Compound; Space group; Functional; Result
Sr2Pd4AgSb3; #115; r2SCAN; "electrons per atom (filled shells, Pd 4d) 9.4; band centre from the Fermi level (filled shells, Pd 4d) -3.11 eV; electrons per atom (filled shells, Ag 4d) 9.9; band centre from the Fermi level (filled shells, Ag 4d) -4.65 eV; electrons per atom (filled shells, Sb 5s) 1.6; band centre from the Fermi level (filled shells, Sb 5s) -9.81 eV"
ZrNb5C4; #12; r2SCAN; resistivity times mean free path along worst axis 28.9 ×10⁻¹⁶ Ω m²
Mg2IrSb; #194; HSE06; theoretical band gap with spin-orbit coupling 0.00 eV
Mg7Pd2Ag; P3m1; r2SCAN; "mean Bader basin volume (Mg) 8.0 Å³; mean Bader basin volume (Pd) 49.5 Å³; mean Bader basin volume (Ag) 46.9 Å³"
Sc2FeIrGa4; Amm2; r2SCAN; "states at the Fermi level per eV per atom of its element (Sc 3d) 0.68; states at the Fermi level per eV per atom of its element (Fe 3d) 1.01; states at the Fermi level per eV per atom of its element (Ir 5d) 0.42; states at the Fermi level per eV per atom of its element (Ga 4s) 0.025; states at the Fermi level per eV per atom of its element (Ga 4p) 0.24"
LaCoSb2; #129; r2SCAN; "mean Bader basin volume (La) 22.7 Å³; mean Bader basin volume (Co) 14.7 Å³; mean Bader basin volume (Sb) 30.9 Å³"
Rb4HgBr7; C2/m; r2SCAN+rVV10; formation energy -1.41 eV/atom
La4N2Te3; #62; r2SCAN+rVV10; "bulk over shear modulus 2.13; longitudinal sound speed 3.74 km/s; transverse sound speed 2.01 km/s; mean sound speed 2.24 km/s; Debye temperature 218 K; minimum lattice thermal conductivity 0.46 W/(m K)"